Calculated properties

PBE gives tetragonal AgCuAl₂ [P4/mmm] a volume of 15 Å³/atom.
PBEsol gives cubic MoCo₂ [Fd3̄m] (+2.4% biaxial strain in the (001) plane) a volume of 12 Å³/atom.
PBE predicts that orthorhombic Pb₂ZrSiO₆ [Amm2] has a volume of 14 Å³/atom.
PBEsol predicts that TaNb3Co12 [Pmm2] (-3.6% uniaxial strain along [010]) has a volume of 11 Å³/atom.